Calculated properties

## Ta on CdZnTe2(001)
r²SCAN results
energy per unit interface area: 0.882 J/m²

## AgNbO3/NaNbO3 on SrTiO3(001)
a dielectric-dependent hybrid + spin-orbit coupling results
ΔE_v (AgNbO₃ relative to NaNbO₃): 1.01 eV
calculated band gap E_g of AgNbO₃: 2.18 eV
calculated band gap E_g of NaNbO₃: 3.48 eV

## amorphous Ta₀.₆Nd₀.₄O₂.₁/4H-SiC interface
r²SCAN results
remark: a learned potential made the glass
dielectric film density: 7.28 g/cm3
ε_inf (insulator): 3.99

## P63mc ZnO(11-20) on I-42m Zr3GeO8(101), fit 2
r2SCAN+rVV10 results
work of separation: 1.83 J/m²
closest atomic contact across the interface: 1.94 angstrom
interface dipole: 0.815 eV